First-principles data

1. bare WC(0001), ending in W versus amorphous SiO2 with 4.1 OH per nm², initial uptake of MoCl5 with no inhibitor, precursor pressure of 10 Pa: transition-state theory on rev-vdW-DF2//r2SCAN+rVV10 (no better than guessing on published processes) (remark: this method missed its lab check on sticking probabilities; first steps on ideal surfaces, not a film's selectivity; one patch of a glass that a learned potential made; the slab has a lower form; this approach missed its lab check on selectivity; uptake on SiO2 may be too low; uptake on WC(0001) may be too high) log₁₀ of the uptake selectivity ratio, WC(0001) over SiO₂, at 250 °C 2, log₁₀ of the uptake selectivity ratio, WC(0001) over SiO₂, at 400 °C 2.5, log₁₀ of the uptake selectivity ratio, WC(0001) over SiO₂, at 550 °C 2.8